When NbCo4B2 (Cmmm) (no spin) is calculated with r2SCAN, the density of states N(E) averaged over approximately EF ± 0.2 eV is 1.163 states/eV per atom.
We ran PBEsol on CMn2 (P-3m1) and found that its cell volume per atom is 9 Å³/atom.
We ran HSE06 on GdAu2Pb (Fm-3m) and found that its elastic modulus C44 is 41.01 GPa, its max. atomic spin moment ms is 7.135 μ_B and its Voigt-Reuss-Hill Poisson ratio ν_VRH is 0.400.
We ran rev-vdW-DF2 on Na2La2SbCl5 (I4/mmm) and found that its cell volume per atom is 34 Å³/atom.